Mg1 Pd2 Sc3 (110) surface (space group #123), film 7.1 angstroms in thickness by PBEsol -> computed energy gap 0.00 eV
N1 Ta2 Zr1 (100) surface (space group #129), film 6.6 angstroms in thickness by HSE06 (remark: doubtful: it includes the strain energy of another functional's geometry) -> E_surf 2.74 J/m2
Al3 Cu2 (space group #164), Ge replacing Al (6-fold site), 1-in-18 replacement by LDA (remark: doubtful: it includes the strain energy of another functional's geometry) -> ΔE_sub 0.91 eV
K1 Na1 Se2 Zn1, film, in (001) orientation,, ~8 Å thick, indexed on the ordered crystal's axes, outermost Se replaced by O by rMS-RPBEl -> valence band maximum below the vacuum level 3.76 eV
Ba1 Mg3 (0001) surface (space group #194), film 8.0 angstroms in thickness by r²SCAN+rVV10 -> vacuum work function 2.49 eV
ScCl (scandium monochloride) (space group #166), nanosheet, thickness 1 layer by rVV10 -> vacuum work function 4.70 eV
N4 Ta1 Ti4 (space group #87) by WC -> DOS within ~0.2 eV of EF 0.430 states/eV per atom
NbO2 (niobium dioxide) (space group #63) by r2SCAN -> theoretical density 5.099 g/cc, mean nearest-neighbor separation 1.894 angstrom, a 6.141 angstrom, length of lattice vector b 9.187 angstrom, mean nearest-neighbour (NN) distance of niobium for a coordination number of 4 1.979 angstrom; vs experiment: NbO2 (tetragonal, I41/a): density 5.9 g/cm³ (theoretical density)
Br1 K3 O1 (space group #127), neutral K-site vacancy (10-fold site), pure-element reservoirs, 30-atom supercell by HSE06 (remark: doubtful: it includes the strain energy of another functional's geometry) -> formation enthalpy 2.13 eV
Ni5 Pt4 (100) surface (space group #139), film 7.8 angstroms in thickness by r2SCAN -> mean nearest-neighbor separation 2.459 angstrom, z_max − z_min of the slab's atomic positions 6.515 angstrom, shortest interatomic distance 2.362 angstrom
Rh3Al4 (space group R-3m) by r²SCAN+D3(BJ)-ATM -> ΔEf -0.98 eV atom⁻¹
Ni1 S4 Ta2 (space group #164), nanosheet, 2-layer-thick film by rVV10 -> mean nearest-neighbor separation 2.465 angstrom, geometric thickness (center to center of the outermost atoms) 21.18 angstrom, mean interlayer d-spacing 12.06 angstrom